First-principles data

Cu₃MgNi₄O₁₂ (Im3̄, #204) by r2SCAN+U → states at the Fermi level per eV per atom of its element (Cu 3d) 0.054, states at the Fermi level per eV per atom of its element (Ni 3d) 0.21, states at the Fermi level per eV per atom of its element (O 2p) 0.20
Mg₃Ir₃Zn₂B (P6̄2m, #189) by r2SCAN meta-GGA → states at the Fermi level per eV per atom of its element (Ir 5d) 0.20, states at the Fermi level per eV per atom of its element (Zn 3d) 0.004, states at the Fermi level per eV per atom of its element (B 2p) 0.12
Y₂CuSi₂ (C2/m, #12) by r2SCAN meta-GGA → states at the Fermi level per eV per atom of its element (Y 4d) 0.67, states at the Fermi level per eV per atom of its element (Cu 3d) 0.082, states at the Fermi level per eV per atom of its element (Si 3p) 0.19
TiFeCo₂Ir₂Al₂ (P4̄m2, #115) by r2SCAN meta-GGA → states at the Fermi level per eV per atom of its element (Ti 3d) 0.30, states at the Fermi level per eV per atom of its element (Fe 3d) 0.058, states at the Fermi level per eV per atom of its element (Co 3d) 0.12, states at the Fermi level per eV per atom of its element (Ir 5d) 0.16, states at the Fermi level per eV per atom of its element (Al 3p) 0.18
Y₃SnTe₂ (Immm, #71) by r2SCAN+rVV10 → states at the Fermi level per eV per atom of its element (Y 4d) 0.50, states at the Fermi level per eV per atom of its element (Sn 5s) 0.004, states at the Fermi level per eV per atom of its element (Sn 5p) 0.12, states at the Fermi level per eV per atom of its element (Te 5s) 0.003, states at the Fermi level per eV per atom of its element (Te 5p) 0.061
Pd₁₃Au₃ (Amm2, #38) by r2SCAN meta-GGA → states at the Fermi level per eV per atom of its element (Pd 4d) 1.41, states at the Fermi level per eV per atom of its element (Au 5d) 0.34
Sn4AsSe3 (I4/mmm) by r2SCAN+rVV10 → states at the Fermi level per eV per atom of its element (Sn 5s) 0.15, states at the Fermi level per eV per atom of its element (Sn 5p) 0.17, states at the Fermi level per eV per atom of its element (As 4s) 0.049, states at the Fermi level per eV per atom of its element (As 4p) 0.65, states at the Fermi level per eV per atom of its element (Se 4p) 0.18
FeNiRh₄Ga₂ (P4/mmm, #123) by r2SCAN meta-GGA → states at the Fermi level per eV per atom of its element (Fe 3d) 0.38, states at the Fermi level per eV per atom of its element (Ni 3d) 2.05, states at the Fermi level per eV per atom of its element (Rh 4d) 0.57, states at the Fermi level per eV per atom of its element (Ga 4s) 0.015, states at the Fermi level per eV per atom of its element (Ga 4p) 0.11
YSc₂Mg (P4/mmm, #123) by r2SCAN meta-GGA → states at the Fermi level per eV per atom of its element (Y 4d) 0.83, states at the Fermi level per eV per atom of its element (Sc 3d) 0.76
EuNi₅P₃ (Cmcm, #63) by r2SCAN meta-GGA → states at the Fermi level per eV per atom of its element (Eu 5d) 0.37, states at the Fermi level per eV per atom of its element (Eu 4f) 0.52, states at the Fermi level per eV per atom of its element (Ni 3d) 0.54, states at the Fermi level per eV per atom of its element (P 3p) 0.31
Ti6Zn5In (Immm) by r2SCAN meta-GGA → states at the Fermi level per eV per atom of its element (Ti 3d) 0.73, states at the Fermi level per eV per atom of its element (Zn 3d) 0.014, states at the Fermi level per eV per atom of its element (In 5s) 0.007, states at the Fermi level per eV per atom of its element (In 5p) 0.21
TiPd₈Sb₂ (C2/m, #12) by r2SCAN meta-GGA → states at the Fermi level per eV per atom of its element (Ti 3d) 0.68, states at the Fermi level per eV per atom of its element (Pd 4d) 0.19, states at the Fermi level per eV per atom of its element (Sb 5s) 0.036, states at the Fermi level per eV per atom of its element (Sb 5p) 0.37
In₃Ga₈Sn (P3m1, #156) by r2SCAN meta-GGA → states at the Fermi level per eV per atom of its element (In 5s) 0.14, states at the Fermi level per eV per atom of its element (In 5p) 0.23, states at the Fermi level per eV per atom of its element (Ga 4s) 0.099, states at the Fermi level per eV per atom of its element (Ga 4p) 0.26, states at the Fermi level per eV per atom of its element (Sn 5s) 0.080, states at the Fermi level per eV per atom of its element (Sn 5p) 0.36
ScRhPdZn (F4̄3m, #216) by r2SCAN meta-GGA → states at the Fermi level per eV per atom of its element (Sc 3d) 0.45, states at the Fermi level per eV per atom of its element (Rh 4d) 0.32, states at the Fermi level per eV per atom of its element (Pd 4d) 0.24, states at the Fermi level per eV per atom of its element (Zn 3d) 0.007
Ni₂CuSn (Pmmn, #59) by r2SCAN meta-GGA → states at the Fermi level per eV per atom of its element (Ni 3d) 0.63, states at the Fermi level per eV per atom of its element (Cu 3d) 0.12, states at the Fermi level per eV per atom of its element (Sn 5s) 0.053, states at the Fermi level per eV per atom of its element (Sn 5p) 0.38
Sc₆NiAl₂ (P6̄2m, #189) by r2SCAN meta-GGA → states at the Fermi level per eV per atom of its element (Sc 3d) 0.83, states at the Fermi level per eV per atom of its element (Ni 3d) 0.22, states at the Fermi level per eV per atom of its element (Al 3p) 0.30
Y4Ge2C (Cmce) by r2SCAN meta-GGA → states at the Fermi level per eV per atom of its element (Y 4d) 0.065, states at the Fermi level per eV per atom of its element (Ge 4s) 0.001, states at the Fermi level per eV per atom of its element (Ge 4p) 0.032, states at the Fermi level per eV per atom of its element (C 2p) 0.030
EuWF₆ (C2/m, #12) by r2SCAN+U → states at the Fermi level per eV per atom of its element (Eu 5d) 0.051, states at the Fermi level per eV per atom of its element (Eu 4f) 3.99, states at the Fermi level per eV per atom of its element (W 5d) 1.64, states at the Fermi level per eV per atom of its element (F 2p) 0.078
TiNbIrPt (Pmmm) by r2SCAN meta-GGA → states at the Fermi level per eV per atom of its element (Ti 3d) 1.38, states at the Fermi level per eV per atom of its element (Nb 4d) 1.16, states at the Fermi level per eV per atom of its element (Ir 5d) 0.41, states at the Fermi level per eV per atom of its element (Pt 5d) 0.25
MgRh2Zn (P4/mmm) by r2SCAN meta-GGA → states at the Fermi level per eV per atom of its element (Rh 4d) 0.68, states at the Fermi level per eV per atom of its element (Zn 3d) 0.027
LiThAlSi₂ (I4̄m2, #119) by r2SCAN meta-GGA → states at the Fermi level per eV per atom of its element (Th 6d) 0.50, states at the Fermi level per eV per atom of its element (Th 5f) 0.32, states at the Fermi level per eV per atom of its element (Al 3p) 0.14, states at the Fermi level per eV per atom of its element (Si 3p) 0.19
La2YAg5 (I4/mmm) by r2SCAN meta-GGA → states at the Fermi level per eV per atom of its element (La 5d) 1.28, states at the Fermi level per eV per atom of its element (La 4f) 0.14, states at the Fermi level per eV per atom of its element (Y 4d) 1.77, states at the Fermi level per eV per atom of its element (Ag 4d) 0.061
Ta₂FeB₂ (Cmmm, #65) by r2SCAN meta-GGA → states at the Fermi level per eV per atom of its element (Ta 5d) 0.22, states at the Fermi level per eV per atom of its element (Fe 3d) 0.43, states at the Fermi level per eV per atom of its element (B 2p) 0.042
HfMoAg (P4/nmm, #129) by r2SCAN meta-GGA → states at the Fermi level per eV per atom of its element (Hf 5d) 0.52, states at the Fermi level per eV per atom of its element (Mo 4d) 0.33, states at the Fermi level per eV per atom of its element (Ag 4d) 0.033
GdRu₄Sn₆ (I4̄2m, #121) by r2SCAN meta-GGA → states at the Fermi level per eV per atom of its element (Gd 5d) 0.50, states at the Fermi level per eV per atom of its element (Gd 4f) 0.059, states at the Fermi level per eV per atom of its element (Ru 4d) 0.84, states at the Fermi level per eV per atom of its element (Sn 5s) 0.029, states at the Fermi level per eV per atom of its element (Sn 5p) 0.33
La₂AuZn₄Al₃ (P4̄m2, #115) by r2SCAN meta-GGA → states at the Fermi level per eV per atom of its element (La 5d) 0.77, states at the Fermi level per eV per atom of its element (La 4f) 0.073, states at the Fermi level per eV per atom of its element (Au 5d) 0.087, states at the Fermi level per eV per atom of its element (Zn 3d) 0.011, states at the Fermi level per eV per atom of its element (Al 3p) 0.34
Sc₉ZrIn₂ (P4/mmm, #123) by r2SCAN meta-GGA → states at the Fermi level per eV per atom of its element (Sc 3d) 0.75, states at the Fermi level per eV per atom of its element (Zr 4d) 0.93, states at the Fermi level per eV per atom of its element (In 5s) 0.011, states at the Fermi level per eV per atom of its element (In 5p) 0.28
Sr₄Au₉In₁₃ (P6̄m2, #187) by r2SCAN meta-GGA → states at the Fermi level per eV per atom of its element (Sr 4d) 0.42, states at the Fermi level per eV per atom of its element (Au 5d) 0.088, states at the Fermi level per eV per atom of its element (In 5s) 0.079, states at the Fermi level per eV per atom of its element (In 5p) 0.45
Re₇B₃ (P6₃mc, #186) by r2SCAN meta-GGA → states at the Fermi level per eV per atom of its element (Re 5d) 0.63, states at the Fermi level per eV per atom of its element (B 2p) 0.044
Sc₅Se₂ (C2/c, #15) by r2SCAN meta-GGA → states at the Fermi level per eV per atom of its element (Sc 3d) 1.14, states at the Fermi level per eV per atom of its element (Se 4p) 0.067
Ca4PuH10 (R-3m) by r2SCAN meta-GGA → states at the Fermi level per eV per atom of its element (Ca 3d) 0.039, states at the Fermi level per eV per atom of its element (Pu 6d) 0.24, states at the Fermi level per eV per atom of its element (Pu 5f) 0.15, states at the Fermi level per eV per atom of its element (H 1s) 0.001
MgPd₆Au₂ (C2/m, #12) by r2SCAN meta-GGA → states at the Fermi level per eV per atom of its element (Pd 4d) 1.03, states at the Fermi level per eV per atom of its element (Au 5d) 0.22